Relaxed structures from a DFT study of Co on Al's site in Al7BN8 (Cm)

They can include metastable forms and reference structures, such as a clean host or a free molecule. Learned potentials proposed many of the starting structures, and made any amorphous part.

A periodic cell (Al41B6CoN48, atomic moments summing to 3.6 μB), relaxed in r2SCAN with forces of up to 0.15 eV/Å left:
96
Lattice="9.7657 0 0.0055 4.8829 -9.1373 0.0027 -0.0177 0 -10.5579" pbc="T T T"
Al 4.867 -3.045 -10.552
Al 5.001 -6.085 -10.538
N 12.892 -6.087 -10.533
N 8.01 -3.047 -10.531
Al 9.888 -3.049 -10.532
N 3.127 -0.003 -10.534
Al 5.004 -0.002 -10.535
N 5.491 -7.655 -9.686
Al 12.244 -7.576 -9.656
Al 7.372 -7.652 -9.636
N 10.365 -7.589 -9.636
Al 2.483 -4.6 -9.645
N 10.367 -4.597 -9.631
N 5.487 -4.543 -9.633
Al 7.367 -4.537 -9.642
Al 7.37 -1.555 -9.644
Al 2.491 -1.493 -9.642
N 5.491 -1.549 -9.634
N 10.375 -1.502 -9.632
Co 4.93 -7.631 -7.855
Al 9.838 -7.624 -7.852
Al 4.942 -4.58 -7.859
Al 9.826 -4.555 -7.853
Al 4.959 -1.514 -7.854
Al 9.836 -1.539 -7.856
N 7.921 -7.748 -7.794
N 12.725 -7.454 -7.792
N 3.026 -4.693 -7.8
N 7.909 -4.443 -7.795
N 7.922 -1.635 -7.801
N 3.048 -1.405 -7.8
Al 12.264 -9.128 -6.975
N 5.539 -6.068 -6.959
Al 7.382 -6.103 -6.977
N 10.571 -6.082 -7.008
B 12.2 -6.08 -7.001
B 7.332 -3.054 -6.989
Al 2.498 -3.045 -6.981
N 5.707 -3.048 -7.012
N 10.422 -3.049 -6.99
N 0.873 -0.04 -6.995
B 2.473 -0.009 -6.994
N 5.539 0 -6.99
N 12.739 -6.089 -5.389
N 7.863 -3.047 -5.398
N 2.993 -0.002 -5.388
N 12.91 -9.133 -5.254
Al 4.868 -6.092 -5.256
N 3.136 -3.047 -5.254
Al 5.013 -3.046 -5.254
Al 9.763 -3.047 -5.274
Al 4.885 -0.001 -5.272
Al 5.019 -9.135 -5.25
N 8.018 -6.092 -5.25
Al 9.894 -6.091 -5.25
Al 7.382 -7.583 -4.362
N 10.381 -7.639 -4.35
Al 12.26 -7.644 -4.361
Al 7.377 -4.602 -4.363
Al 2.494 -4.536 -4.365
N 10.378 -4.542 -4.35
Al 2.498 -1.556 -4.366
N 10.382 -1.552 -4.352
N 5.503 -1.498 -4.354
Al 7.383 -1.489 -4.367
N 5.5 -7.59 -4.35
N 5.497 -4.589 -4.348
Al 4.958 -7.628 -2.574
Al 9.842 -7.603 -2.573
Al 4.958 -4.555 -2.573
Al 9.84 -4.58 -2.574
Al 4.961 -1.535 -2.576
Al 9.843 -1.517 -2.577
N 12.806 -7.742 -2.515
N 7.925 -7.49 -2.515
N 7.924 -4.695 -2.517
N 3.041 -4.443 -2.52
N 3.043 -1.651 -2.52
N 7.926 -1.4 -2.52
N 5.711 -6.091 -1.736
B 7.34 -6.095 -1.717
N 10.429 -6.091 -1.709
Al 12.269 -6.091 -1.7
B 2.46 -3.048 -1.72
N 5.547 -3.045 -1.709
Al 7.388 -3.046 -1.699
N 10.593 -3.047 -1.731
N 0.666 -0.006 -1.725
Al 2.507 -0.003 -1.702
N 5.711 0.001 -1.736
B 7.34 -0.001 -1.72
N 7.866 -6.093 -0.115
N 2.987 -3.047 -0.12
N 7.868 -0.002 -0.117
Al 9.765 -6.092 0.006
Al 9.765 -0.02 -0.009

A periodic cell (Al41B6CoN48, charge +2), relaxed in r2SCAN with forces of up to 0.11 eV/Å left:
96
Lattice="9.7657 0 0.0055 4.8829 -9.1373 0.0027 -0.0177 0 -10.5579" pbc="T T T"
Al 4.997 -6.066 -10.535
Al 9.763 -6.092 -10.547
N 12.898 -6.099 -10.514
N 8.007 -3.067 -10.538
Al 9.882 -3.054 -10.539
N 3.143 -0.003 -10.533
Al 5.02 -0.008 -10.539
Al 12.283 -7.649 -9.756
Al 7.361 -1.584 -9.661
N 5.536 -7.659 -9.623
Al 7.452 -7.652 -9.637
N 10.417 -7.591 -9.616
Al 2.463 -4.608 -9.636
N 10.36 -4.596 -9.617
N 5.466 -4.543 -9.62
Al 7.356 -4.546 -9.647
N 5.489 -1.553 -9.634
Al 2.491 -1.487 -9.647
N 10.37 -1.504 -9.631
N 13.086 -7.949 -8.051
Co 5.004 -7.681 -7.901
Al 4.92 -4.57 -7.862
Al 9.792 -4.515 -7.861
Al 9.794 -1.555 -7.886
Al 4.974 -1.509 -7.86
N 7.968 -7.739 -7.789
Al 9.899 -7.602 -7.839
N 7.886 -4.482 -7.794
N 7.897 -1.753 -7.799
N 3.053 -1.36 -7.793
N 2.992 -4.666 -7.73
N 5.736 -9.129 -7.042
B 7.43 -9.119 -7.006
N 10.471 -9.123 -6.993
N 5.488 -6.172 -7.039
Al 7.395 -6.121 -6.987
N 10.612 -6.015 -6.969
N 5.682 -3.071 -7.004
B 7.322 -3.08 -6.992
N 10.414 -3.019 -6.982
Al 7.415 -0.142 -6.969
Al 2.484 -2.956 -6.95
B 12.073 -5.661 -6.755
N 7.866 -9.121 -5.417
N 12.709 -6.016 -5.401
N 7.848 -3.05 -5.397
Al 9.774 -9.128 -5.272
N 12.898 -9.126 -5.254
Al 4.846 -6.093 -5.26
N 7.986 -6.086 -5.258
Al 9.743 -3.029 -5.261
Al 4.994 -9.114 -5.232
Al 9.852 -6.07 -5.208
N 3.123 -3.019 -5.237
Al 4.999 -3.036 -5.243
N 5.481 -7.573 -4.36
Al 7.37 -7.574 -4.355
N 10.364 -7.623 -4.357
Al 12.233 -7.636 -4.368
N 5.479 -4.601 -4.369
Al 7.362 -4.594 -4.358
Al 2.497 -1.528 -4.351
N 5.491 -1.487 -4.357
Al 7.37 -1.494 -4.358
N 10.382 -1.525 -4.364
Al 2.472 -4.47 -4.301
N 10.362 -4.523 -4.335
Al 4.945 -7.621 -2.574
Al 9.838 -7.603 -2.567
Al 4.957 -4.559 -2.571
Al 9.822 -4.577 -2.557
Al 4.951 -1.534 -2.574
Al 9.841 -1.508 -2.576
N 12.799 -7.726 -2.537
N 7.92 -7.488 -2.52
N 7.908 -4.708 -2.516
N 3.041 -4.432 -2.497
N 3.034 -1.645 -2.51
N 7.924 -1.408 -2.535
N 5.55 -9.126 -1.712
Al 7.393 -9.132 -1.696
N 5.709 -6.099 -1.72
B 7.343 -6.099 -1.719
N 10.429 -6.089 -1.703
Al 12.269 -6.085 -1.7
Al 7.381 -3.053 -1.705
B 2.451 -3.04 -1.707
N 5.541 -3.047 -1.713
N 10.59 -3.04 -1.731
N 5.712 -0.001 -1.743
B 7.339 -0.033 -1.746
N 7.873 -0.048 -0.188
N 7.872 -6.102 -0.11
N 2.976 -3.052 -0.097
Al 4.874 -3.043 -0.001
Al 9.758 -0.046 -0.013

A periodic cell (Al41B6CoN48, charge +2, atomic moments summing to 1.8 μB), relaxed in r2SCAN with forces of up to 0.17 eV/Å left:
96
Lattice="9.7657 0 0.0055 4.8829 -9.1373 0.0027 -0.0177 0 -10.5579" pbc="T T T"
Al 4.856 -3.048 -10.551
Al 4.989 -6.073 -10.537
Al 9.752 -6.091 -10.55
N 12.891 -6.101 -10.522
N 8.007 -3.069 -10.535
Al 9.883 -3.057 -10.539
N 3.131 -0.003 -10.529
Al 5.007 -0.011 -10.539
Al 12.254 -7.654 -9.79
Al 7.357 -1.586 -9.663
N 5.507 -7.686 -9.649
Al 7.44 -7.651 -9.631
N 10.397 -7.591 -9.624
Al 2.463 -4.612 -9.634
N 5.462 -4.553 -9.613
N 10.359 -4.598 -9.617
Al 7.353 -4.547 -9.643
N 5.484 -1.554 -9.631
Al 2.488 -1.489 -9.646
N 10.368 -1.502 -9.633
N 13.059 -7.964 -8.112
Co 4.997 -7.695 -7.91
Al 9.794 -4.515 -7.861
Al 9.801 -1.553 -7.887
Al 4.97 -1.51 -7.857
N 7.966 -7.73 -7.783
Al 9.892 -7.599 -7.843
Al 4.933 -4.586 -7.846
N 7.888 -4.475 -7.79
N 7.904 -1.746 -7.803
N 3.049 -1.356 -7.788
N 2.999 -4.67 -7.728
N 5.772 -9.112 -7.031
B 7.43 -9.109 -6.989
N 10.463 -9.119 -6.992
N 5.512 -6.163 -6.996
Al 7.392 -6.115 -6.969
N 10.618 -6.016 -6.967
N 5.686 -3.068 -7.002
B 7.326 -3.081 -6.99
Al 2.491 -2.957 -6.95
N 10.42 -3.018 -6.983
Al 7.404 -0.138 -6.983
B 12.078 -5.658 -6.751
N 7.875 -9.116 -5.405
N 12.716 -6.015 -5.401
N 7.853 -3.047 -5.397
Al 9.777 -9.124 -5.267
N 12.902 -9.119 -5.27
Al 4.863 -6.082 -5.253
Al 9.748 -3.03 -5.263
Al 4.999 -9.108 -5.228
N 7.998 -6.083 -5.246
Al 9.859 -6.071 -5.205
N 3.128 -3.018 -5.237
Al 5.004 -3.036 -5.242
N 5.487 -7.57 -4.354
N 10.372 -7.622 -4.354
Al 12.237 -7.632 -4.37
N 5.485 -4.592 -4.354
Al 7.367 -4.592 -4.353
Al 2.503 -1.526 -4.35
N 5.495 -1.486 -4.357
Al 7.373 -1.491 -4.367
N 10.385 -1.523 -4.372
Al 7.376 -7.571 -4.348
Al 2.478 -4.466 -4.3
N 10.369 -4.521 -4.336
Al 4.946 -7.624 -2.573
Al 9.839 -7.603 -2.566
Al 4.959 -4.555 -2.564
Al 9.824 -4.576 -2.557
Al 4.952 -1.536 -2.573
Al 9.842 -1.512 -2.585
N 12.799 -7.728 -2.539
N 7.921 -7.487 -2.513
N 7.91 -4.707 -2.512
N 3.043 -4.43 -2.495
N 3.035 -1.647 -2.509
N 7.923 -1.407 -2.542
B 7.334 -0.037 -1.752
N 5.549 -9.134 -1.725
Al 7.39 -9.134 -1.695
N 5.708 -6.101 -1.72
B 7.341 -6.101 -1.719
N 10.427 -6.089 -1.703
Al 12.266 -6.083 -1.706
Al 7.383 -3.052 -1.704
B 2.452 -3.039 -1.707
N 5.543 -3.046 -1.705
N 10.591 -3.039 -1.732
N 5.706 -0.003 -1.743
N 7.865 -0.058 -0.198
N 7.862 -6.102 -0.105
N 2.976 -3.054 -0.093
Al 9.746 -0.058 -0.035

A periodic cell (Al41B6CoN48, charge +2, atomic moments summing to 3.5 μB), relaxed in r2SCAN with forces of up to 0.15 eV/Å left:
96
Lattice="9.7657 0 0.0055 4.8829 -9.1373 0.0027 -0.0177 0 -10.5579" pbc="T T T"
N 8.012 -9.133 -10.527
Al 9.758 -6.082 -10.548
N 12.891 -6.1 -10.515
N 8.008 -3.063 -10.538
Al 9.883 -3.048 -10.533
Al 5.006 -0.004 -10.54
Al 12.257 -7.659 -9.783
N 5.524 -7.625 -9.68
Al 7.361 -1.581 -9.662
Al 7.444 -7.635 -9.635
N 10.399 -7.586 -9.618
Al 2.467 -4.606 -9.633
N 10.363 -4.591 -9.614
N 5.466 -4.538 -9.623
Al 7.357 -4.54 -9.646
Al 2.485 -1.483 -9.643
N 5.485 -1.545 -9.633
N 10.365 -1.489 -9.625
N 13.062 -8.016 -8.097
Co 5.004 -7.707 -7.922
Al 4.935 -4.577 -7.857
Al 9.793 -4.52 -7.86
Al 9.801 -1.562 -7.871
Al 4.966 -1.51 -7.859
N 7.957 -7.739 -7.782
Al 9.886 -7.606 -7.838
N 7.889 -4.475 -7.792
N 7.904 -1.76 -7.802
N 3.045 -1.362 -7.788
N 2.998 -4.671 -7.727
B 7.418 -9.123 -6.978
N 10.462 -9.126 -6.991
N 5.522 -6.149 -7.027
Al 7.394 -6.114 -6.977
N 10.616 -6.022 -6.968
N 5.685 -3.065 -7.006
B 7.326 -3.087 -6.992
N 10.418 -3.033 -6.977
Al 7.4 -0.169 -6.967
N 0.863 -0.029 -6.991
Al 2.486 -2.961 -6.945
B 12.075 -5.658 -6.751
N 7.876 -9.122 -5.399
N 12.717 -6.019 -5.406
N 7.851 -3.051 -5.398
Al 9.779 -9.129 -5.265
N 12.898 -9.131 -5.258
Al 4.864 -6.088 -5.271
N 7.996 -6.085 -5.251
Al 9.748 -3.036 -5.257
Al 4.996 -9.131 -5.221
Al 9.857 -6.074 -5.204
N 3.127 -3.02 -5.233
Al 5.003 -3.037 -5.246
N 5.483 -7.576 -4.365
Al 7.372 -7.574 -4.354
N 10.371 -7.624 -4.354
Al 12.239 -7.638 -4.372
N 5.481 -4.595 -4.366
Al 7.364 -4.594 -4.357
N 5.494 -1.491 -4.355
Al 7.372 -1.498 -4.357
N 10.381 -1.537 -4.351
Al 2.48 -4.471 -4.299
N 10.371 -4.528 -4.333
Al 2.496 -1.531 -4.344
Al 4.947 -7.617 -2.58
Al 9.84 -7.6 -2.568
Al 4.96 -4.551 -2.575
Al 9.826 -4.573 -2.555
Al 4.952 -1.531 -2.574
Al 9.84 -1.511 -2.573
N 12.801 -7.725 -2.54
N 7.921 -7.482 -2.518
N 7.912 -4.701 -2.519
N 3.044 -4.429 -2.492
N 3.036 -1.644 -2.504
N 7.922 -1.406 -2.536
B 7.338 -0.033 -1.753
N 5.55 -9.126 -1.723
Al 7.39 -9.127 -1.698
N 10.59 -9.136 -1.739
N 5.71 -6.089 -1.738
B 7.342 -6.092 -1.728
N 10.428 -6.087 -1.702
Al 12.267 -6.084 -1.704
Al 7.381 -3.051 -1.704
B 2.451 -3.036 -1.704
N 5.542 -3.042 -1.711
N 10.591 -3.038 -1.724
N 7.87 -0.051 -0.199
N 7.871 -6.092 -0.112
N 2.977 -3.047 -0.092
Al 5.012 -6.051 -0.002
Al 4.875 -3.037 0.001
Al 9.753 -0.036 -0.028

A periodic cell (Al41B6CoN48, charge +4, atomic moments summing to 1.6 μB), relaxed in r2SCAN with forces of up to 0.16 eV/Å left:
96
Lattice="9.7657 0 0.0055 4.8829 -9.1373 0.0027 -0.0177 0 -10.5579" pbc="T T T"
Al 4.998 -6.06 -10.533
Al 9.76 -6.085 -10.54
N 12.903 -6.093 -10.521
N 8.012 -3.065 -10.537
Al 9.888 -3.057 -10.539
N 3.136 -0.002 -10.532
Al 5.013 -0.012 -10.536
Al 12.261 -7.63 -9.783
Al 7.35 -1.587 -9.668
N 5.541 -7.669 -9.583
Al 7.483 -7.654 -9.619
N 10.41 -7.592 -9.624
Al 2.464 -4.605 -9.633
N 10.361 -4.594 -9.617
N 5.473 -4.545 -9.621
Al 7.361 -4.541 -9.64
N 5.482 -1.558 -9.641
Al 2.496 -1.484 -9.642
N 10.377 -1.504 -9.629
N 13.068 -7.909 -8.04
Co 4.988 -7.711 -7.9
Al 4.916 -4.571 -7.87
Al 9.797 -4.52 -7.861
Al 9.763 -1.589 -7.905
Al 4.999 -1.519 -7.864
N 8.008 -7.753 -7.772
Al 9.934 -7.594 -7.839
N 7.883 -4.48 -7.785
N 7.885 -1.748 -7.813
N 3.065 -1.332 -7.778
N 2.996 -4.661 -7.729
N 5.624 -9.102 -7.073
N 5.483 -6.199 -7.058
B 7.626 -9.112 -7.002
N 10.477 -9.129 -6.994
Al 7.406 -6.132 -6.988
N 10.621 -6.013 -6.969
N 5.683 -3.083 -7.003
B 7.316 -3.096 -6.987
N 10.416 -3.014 -6.986
Al 7.411 -0.157 -6.952
Al 2.487 -2.949 -6.95
B 12.077 -5.652 -6.752
N 7.88 -9.118 -5.438
N 12.712 -6.018 -5.405
N 7.843 -3.049 -5.4
Al 9.804 -9.126 -5.267
Al 4.844 -6.098 -5.263
N 7.986 -6.089 -5.261
Al 9.745 -3.029 -5.269
Al 4.963 -9.114 -5.214
N 12.878 -9.129 -5.238
Al 9.854 -6.068 -5.214
N 3.124 -3.02 -5.239
Al 4.997 -3.046 -5.249
N 5.481 -7.579 -4.361
Al 7.371 -7.571 -4.362
Al 12.224 -7.627 -4.372
N 5.479 -4.609 -4.372
Al 7.363 -4.599 -4.364
Al 2.499 -1.532 -4.364
N 5.481 -1.497 -4.355
Al 7.363 -1.502 -4.354
N 10.379 -1.518 -4.368
N 10.355 -7.619 -4.349
Al 2.469 -4.467 -4.308
N 10.357 -4.521 -4.337
Al 4.946 -7.615 -2.576
Al 9.832 -7.601 -2.567
Al 4.955 -4.564 -2.58
Al 9.825 -4.571 -2.561
Al 4.955 -1.529 -2.574
Al 9.841 -1.51 -2.58
N 12.787 -7.732 -2.53
N 7.908 -7.486 -2.52
N 7.899 -4.716 -2.513
N 3.037 -4.428 -2.501
N 3.024 -1.645 -2.511
N 7.914 -1.397 -2.528
B 7.34 -0.015 -1.754
N 5.538 -9.126 -1.712
Al 7.39 -9.125 -1.689
N 5.707 -6.105 -1.716
B 7.344 -6.098 -1.717
N 10.419 -6.09 -1.703
Al 12.267 -6.073 -1.699
N 5.536 -3.054 -1.719
B 2.454 -3.035 -1.704
Al 7.385 -3.05 -1.696
N 10.589 -3.037 -1.734
N 5.709 0.001 -1.741
N 7.875 -0.043 -0.17
N 7.863 -6.105 -0.103
N 2.975 -3.048 -0.1
Al 4.872 -3.049 0.002
Al 9.754 -0.061 -0.012

A periodic cell (Al41B6CoN48, charge -2, atomic moments summing to 2.1 μB), relaxed in r2SCAN with forces of up to 0.32 eV/Å left:
96
Lattice="9.7657 0 0.0055 4.8829 -9.1373 0.0027 -0.0177 0 -10.5579" pbc="T T T"
Al 4.87 -9.122 -10.512
Al 5.02 -6.101 -10.535
N 12.903 -6.085 -10.539
N 8.015 -3.054 -10.545
Al 9.894 -3.048 -10.532
N 3.149 -0.011 -10.539
Al 5.019 0 -10.541
N 5.551 -7.633 -9.745
N 10.379 -7.591 -9.66
N 5.507 -1.552 -9.652
Al 7.373 -7.657 -9.625
Al 12.288 -7.579 -9.616
Al 2.488 -4.605 -9.64
N 10.371 -4.599 -9.64
N 5.487 -4.537 -9.645
Al 7.366 -4.545 -9.645
Al 7.387 -1.558 -9.646
Al 2.498 -1.492 -9.64
N 10.392 -1.516 -9.649
Co 4.722 -7.802 -7.902
Al 9.893 -7.619 -7.856
Al 4.939 -4.617 -7.855
Al 9.806 -4.526 -7.86
Al 4.986 -1.518 -7.863
Al 9.815 -1.435 -7.869
N 7.964 -7.756 -7.794
N 12.539 -7.365 -7.768
N 3.015 -4.66 -7.805
N 7.903 -4.458 -7.81
N 7.891 -1.7 -7.796
N 3.087 -1.418 -7.817
Al 12.331 -9.096 -7.026
N 5.532 -6.083 -6.987
Al 7.343 -6.132 -6.997
B 12.153 -6.068 -7.006
N 10.523 -6.035 -6.996
N 5.698 -3.057 -7.021
B 7.324 -3.055 -7.02
Al 2.485 -3.022 -6.997
N 10.406 -3.015 -7.014
B 2.483 -0.011 -6.996
N 5.572 -0.014 -6.995
N 0.949 -0.098 -6.944
N 12.732 -6.074 -5.377
N 7.867 -3.053 -5.401
N 3.032 -0.002 -5.363
Al 5.041 -9.13 -5.28
N 12.921 -9.135 -5.26
Al 4.875 -6.104 -5.311
N 8.007 -6.096 -5.254
Al 9.875 -6.081 -5.253
Al 5.011 -3.05 -5.272
N 3.13 -3.039 -5.26
Al 9.768 -3.032 -5.294
Al 4.913 -0.001 -5.286
Al 7.383 -7.589 -4.367
N 10.393 -7.63 -4.358
Al 12.276 -7.639 -4.379
N 5.49 -4.59 -4.357
Al 7.369 -4.602 -4.382
Al 2.497 -4.534 -4.373
N 10.378 -4.533 -4.355
Al 2.5 -1.548 -4.37
N 5.514 -1.506 -4.36
Al 7.395 -1.492 -4.387
N 5.503 -7.588 -4.347
N 10.386 -1.55 -4.342
Al 4.967 -7.633 -2.571
Al 9.846 -7.606 -2.584
Al 4.962 -4.559 -2.586
Al 9.843 -4.576 -2.582
Al 4.964 -1.534 -2.588
Al 9.844 -1.511 -2.574
N 12.811 -7.743 -2.524
N 7.93 -7.493 -2.517
N 7.928 -4.69 -2.532
N 3.044 -4.442 -2.524
N 3.048 -1.653 -2.521
N 7.927 -1.405 -2.532
N 5.72 -6.081 -1.751
N 5.713 -0.001 -1.751
B 7.347 -6.092 -1.715
N 10.436 -6.09 -1.726
Al 12.279 -6.098 -1.699
B 2.466 -3.051 -1.718
N 10.597 -3.05 -1.734
N 5.55 -3.044 -1.72
Al 7.391 -3.046 -1.71
N 0.662 -0.012 -1.716
Al 2.5 -0.003 -1.691
B 7.349 -0.001 -1.716
N 7.887 -6.087 -0.131
N 2.995 -3.05 -0.129
N 7.864 -0.008 -0.148
Al 9.779 -6.098 -0.001
Al 4.892 -3.047 0.001

A periodic cell (Al41B6CoN48, charge -4), relaxed in r2SCAN with forces of up to 0.37 eV/Å left:
96
Lattice="9.7657 0 0.0055 4.8829 -9.1373 0.0027 -0.0177 0 -10.5579" pbc="T T T"
Al 5.019 -6.12 -10.5
Al 9.776 -6.108 -10.54
N 12.903 -6.091 -10.519
N 8.01 -3.055 -10.532
Al 4.874 -3.046 -10.546
Al 9.889 -3.042 -10.527
N 3.165 -0.015 -10.532
Al 5.041 0.001 -10.532
Al 14.606 -9.104 -10.422
N 5.591 -7.619 -9.723
N 10.425 -7.597 -9.67
N 5.528 -1.555 -9.657
Al 7.389 -7.662 -9.597
Al 2.485 -4.612 -9.62
Al 7.36 -4.551 -9.634
N 10.367 -4.595 -9.631
N 5.482 -4.537 -9.64
Al 2.504 -1.493 -9.625
Al 7.418 -1.529 -9.61
N 10.406 -1.532 -9.648
Al 12.386 -7.623 -9.536
Al 4.916 -4.662 -7.85
Al 5.038 -1.528 -7.855
Al 9.743 -1.317 -7.88
Co 4.532 -8.002 -7.847
N 8.052 -7.751 -7.796
Al 10.019 -7.597 -7.843
N 2.999 -4.611 -7.791
N 7.884 -4.504 -7.804
Al 9.777 -4.484 -7.849
N 7.828 -1.815 -7.761
N 3.147 -1.43 -7.83
N 12.437 -7.256 -7.714
B 7.438 -9.132 -7.024
Al 12.437 -9.076 -7.028
Al 7.323 -6.181 -7.004
N 5.51 -6.139 -7.013
N 10.485 -5.963 -6.96
B 12.107 -6.006 -6.977
N 5.667 -3.101 -7.007
B 7.292 -3.1 -7.023
Al 2.461 -2.978 -7
N 10.377 -2.957 -7.023
N 1.079 -0.087 -6.99
N 5.627 -0.026 -6.988
Al 4.948 -9.039 -5.447
N 7.845 -3.081 -5.37
N 7.963 -9.132 -5.338
Al 4.837 -6.151 -5.349
N 12.702 -6.043 -5.335
Al 4.973 -3.067 -5.269
N 3.093 -3.023 -5.25
Al 9.743 -2.995 -5.299
Al 4.95 -0.003 -5.288
N 7.974 -6.105 -5.242
Al 9.838 -6.059 -5.238
N 7.941 -0.013 -5.181
Al 7.361 -7.609 -4.369
Al 12.248 -7.626 -4.365
N 5.455 -4.612 -4.36
Al 7.334 -4.617 -4.375
Al 2.471 -4.515 -4.355
Al 2.463 -1.511 -4.386
Al 7.363 -1.52 -4.368
N 10.348 -1.488 -4.379
N 5.486 -7.6 -4.348
N 10.369 -7.607 -4.347
N 10.35 -4.505 -4.343
N 5.487 -1.533 -4.348
Al 4.955 -7.643 -2.571
Al 9.827 -7.602 -2.578
Al 4.947 -4.57 -2.582
Al 9.824 -4.567 -2.573
Al 4.934 -1.539 -2.586
Al 9.829 -1.485 -2.594
N 12.799 -7.728 -2.519
N 7.913 -7.496 -2.507
N 7.909 -4.696 -2.52
N 3.027 -4.437 -2.508
N 3.02 -1.647 -2.518
N 7.914 -1.429 -2.53
N 5.69 -0.004 -1.764
N 5.708 -6.083 -1.74
B 7.336 -6.098 -1.698
N 10.427 -6.084 -1.721
Al 12.274 -6.104 -1.674
B 2.454 -3.047 -1.711
N 5.536 -3.049 -1.719
Al 7.381 -3.046 -1.693
N 10.582 -3.041 -1.738
N 0.639 -0.009 -1.682
Al 2.475 0 -1.667
B 7.342 -0.011 -1.724
N 7.846 -0.023 -0.213
N 7.902 -6.085 -0.127
N 2.994 -3.054 -0.127

A periodic cell (Al41B6CoN48, charge -4, atomic moments summing to 1.7 μB), relaxed in r2SCAN with forces of up to 0.17 eV/Å left:
96
Lattice="9.7657 0 0.0055 4.8829 -9.1373 0.0027 -0.0177 0 -10.5579" pbc="T T T"
Al 14.604 -9.106 -10.472
Al 5.011 -6.13 -10.496
Al 9.777 -6.098 -10.542
N 12.894 -6.131 -10.51
Al 4.888 -3.042 -10.54
N 8.003 -3.003 -10.513
Al 9.877 -3.034 -10.513
N 3.171 -0.018 -10.536
Al 5.049 0 -10.541
N 5.612 -7.64 -9.748
N 10.385 -7.589 -9.66
Al 7.405 -7.659 -9.608
Al 2.491 -4.635 -9.621
N 10.37 -4.59 -9.628
N 5.482 -4.543 -9.637
Al 7.364 -4.517 -9.631
N 5.514 -1.55 -9.649
Al 2.509 -1.494 -9.627
N 10.408 -1.517 -9.642
Al 7.424 -1.404 -9.558
Al 12.34 -7.725 -9.519
Co 4.568 -7.9 -7.929
Al 5.02 -1.526 -7.856
Al 9.766 -1.388 -7.867
N 8.012 -7.764 -7.78
Al 9.967 -7.608 -7.84
N 3.004 -4.604 -7.788
Al 4.924 -4.647 -7.843
N 7.895 -4.517 -7.8
Al 9.786 -4.505 -7.847
N 3.119 -1.415 -7.814
N 12.501 -7.236 -7.68
N 7.874 -1.856 -7.716
Al 12.373 -9.107 -7.168
Al 7.324 -6.172 -6.993
N 5.521 -6.105 -6.985
N 10.495 -5.981 -6.959
B 12.131 -5.995 -6.968
N 5.679 -3.094 -7.005
B 7.323 -3.112 -7.009
Al 2.474 -2.985 -6.99
N 10.397 -2.994 -7.005
N 1.004 -0.102 -6.955
B 2.5 -0.005 -7.016
N 5.584 -0.023 -6.982
N 7.857 -3.103 -5.364
Al 5.01 -9.098 -5.348
N 7.938 -9.134 -5.329
Al 4.857 -6.118 -5.324
N 12.718 -6.025 -5.336
Al 4.994 -3.067 -5.267
Al 9.752 -3.019 -5.289
Al 4.929 -0.004 -5.285
N 8.009 -0.008 -5.295
N 7.988 -6.106 -5.232
Al 9.852 -6.063 -5.233
N 3.111 -3.025 -5.24
Al 7.375 -7.601 -4.352
N 10.39 -7.619 -4.365
Al 12.274 -7.634 -4.424
Al 2.485 -1.525 -4.361
N 5.508 -1.523 -4.365
Al 7.391 -1.508 -4.425
N 10.373 -1.524 -4.356
N 5.499 -7.593 -4.348
N 5.472 -4.604 -4.341
Al 7.351 -4.618 -4.349
Al 2.485 -4.515 -4.335
N 10.366 -4.515 -4.332
N 12.814 -7.724 -2.581
Al 4.965 -7.637 -2.572
Al 9.847 -7.602 -2.59
Al 4.959 -4.561 -2.567
Al 9.837 -4.569 -2.562
Al 4.96 -1.537 -2.594
Al 9.836 -1.503 -2.584
N 7.926 -1.424 -2.588
N 7.932 -7.487 -2.501
N 7.923 -4.688 -2.5
N 3.04 -4.439 -2.49
N 3.044 -1.652 -2.511
N 5.696 -0.001 -1.782
B 7.364 -0.005 -1.778
Al 7.377 -9.136 -1.671
N 5.709 -6.08 -1.732
B 7.344 -6.084 -1.685
N 10.437 -6.09 -1.719
Al 12.284 -6.126 -1.677
B 2.466 -3.054 -1.694
N 5.549 -3.041 -1.713
Al 7.394 -3.016 -1.685
N 10.588 -3.044 -1.72
N 0.66 -0.015 -1.711
N 7.864 -0.007 -0.326
N 7.903 -6.066 -0.123
N 3.001 -3.063 -0.119
